gas-phase reaction AlH2(CF3) → AlH2 + CF3 by a collision-limit estimate on r2SCAN-D4//PBE0-D3(BJ) (remark: not checked against measurements) → log10 of an upper bound on the high-pressure rate constant in s⁻¹ (200 °C) -15.8, log10 of an upper bound on the high-pressure rate constant in s⁻¹ (300 °C) -10.1, log10 of an upper bound on the high-pressure rate constant in s⁻¹ (400 °C) -6.0
gas-phase reaction In(dmap) → In + dmap, dmap: 1-dimethylamino-2-propoxo by a collision-limit estimate on ωB97M-V//PBE0-D3(BJ) (remark: not checked against measurements; spin-orbit coupling is treated only roughly) → log10 of an upper bound on the high-pressure rate constant in s⁻¹ (200 °C) -23.9, log10 of an upper bound on the high-pressure rate constant in s⁻¹ (300 °C) -16.8, log10 of an upper bound on the high-pressure rate constant in s⁻¹ (400 °C) -11.8
gas-phase reaction Ti(NMe2)3(NC4H8) → Ti(NMe2)3 + NC4H8, NC4H8: pyrrolidino by a collision-limit estimate on CCSD(T)//PBE0-D3(BJ) (remark: not checked against measurements) → log10 of an upper bound on the high-pressure rate constant in s⁻¹ (200 °C) -19.1, log10 of an upper bound on the high-pressure rate constant in s⁻¹ (300 °C) -12.3, log10 of an upper bound on the high-pressure rate constant in s⁻¹ (400 °C) -7.6
gas-phase reaction ReCl(CO)5 → ReCl(CO)4 + CO by a collision-limit estimate on ωB97M-V//PBE0-D3(BJ) (remark: not checked against measurements) → log10 of an upper bound on the high-pressure rate constant in s⁻¹ (200 °C) 5.0, log10 of an upper bound on the high-pressure rate constant in s⁻¹ (300 °C) 7.3, log10 of an upper bound on the high-pressure rate constant in s⁻¹ (400 °C) 8.9
gas-phase reaction [GaH3]2 → 2 GaH3 by a collision-limit estimate on ωB97M-V//PBE0-D3(BJ) (remark: not checked against measurements) → log10 of an upper bound on the high-pressure rate constant in s⁻¹ (200 °C) 6.0, log10 of an upper bound on the high-pressure rate constant in s⁻¹ (300 °C) 7.8, log10 of an upper bound on the high-pressure rate constant in s⁻¹ (400 °C) 9.1
gas-phase reaction Nb(NtBu)(NH2)3 → Nb(NtBu)(NH2)2 + NH2 by a collision-limit estimate on CCSD(T)//PBE0-D3(BJ) (remark: not checked against measurements) → log10 of an upper bound on the high-pressure rate constant in s⁻¹ (200 °C) -24.1, log10 of an upper bound on the high-pressure rate constant in s⁻¹ (300 °C) -16.7, log10 of an upper bound on the high-pressure rate constant in s⁻¹ (400 °C) -11.5
the gas-phase reaction AlH2(OH) → AlH(OH) + H by a collision-limit estimate on CCSD(T)//PBE0-D3(BJ) (remark: not checked against measurements) → log10 of an upper bound on the high-pressure rate constant in s⁻¹ (200 °C) -22.6, log10 of an upper bound on the high-pressure rate constant in s⁻¹ (300 °C) -15.7, log10 of an upper bound on the high-pressure rate constant in s⁻¹ (400 °C) -10.9
gas-phase reaction Zr(NMe2)3(SH) → Zr(NMe2)3 + SH by a collision-limit estimate on PBE0-D3(BJ) (remark: not checked against measurements) → log10 of an upper bound on the high-pressure rate constant in s⁻¹ (200 °C) -26.5, log10 of an upper bound on the high-pressure rate constant in s⁻¹ (300 °C) -18.8, log10 of an upper bound on the high-pressure rate constant in s⁻¹ (400 °C) -13.5
gas-phase reaction BiMe2(OtBu) → BiMe2 + OtBu by a collision-limit estimate on ωB97M(2)//PBE0-D3(BJ) (remark: not checked against measurements) → log10 of an upper bound on the high-pressure rate constant in s⁻¹ (200 °C) -10.3, log10 of an upper bound on the high-pressure rate constant in s⁻¹ (300 °C) -5.1, log10 of an upper bound on the high-pressure rate constant in s⁻¹ (400 °C) -1.5
gas-phase reaction TeCl2 → TeCl + Cl by a collision-limit estimate on r2SCAN-D4//PBE0-D3(BJ) (remark: not checked against measurements; spin-orbit coupling is treated only roughly) → log10 of an upper bound on the high-pressure rate constant in s⁻¹ (200 °C) -11.9, log10 of an upper bound on the high-pressure rate constant in s⁻¹ (300 °C) -7.1, log10 of an upper bound on the high-pressure rate constant in s⁻¹ (400 °C) -3.7
the gas-phase reaction BCl2(Me-amd) → BCl2 + Me-amd, Me-amd: N,N'-dimethylacetamidinato by a collision-limit estimate on PBE0-D3(BJ) (remark: not checked against measurements) → log10 of an upper bound on the high-pressure rate constant in s⁻¹ (200 °C) -36.5, log10 of an upper bound on the high-pressure rate constant in s⁻¹ (300 °C) -26.7, log10 of an upper bound on the high-pressure rate constant in s⁻¹ (400 °C) -19.8
the gas-phase reaction AsH2(NHtBu) → AsH2 + NHtBu by a collision-limit estimate on CCSD(T)//PBE0-D3(BJ) (remark: not checked against measurements) → log10 of an upper bound on the high-pressure rate constant in s⁻¹ (200 °C) -8.4, log10 of an upper bound on the high-pressure rate constant in s⁻¹ (300 °C) -3.6, log10 of an upper bound on the high-pressure rate constant in s⁻¹ (400 °C) -0.3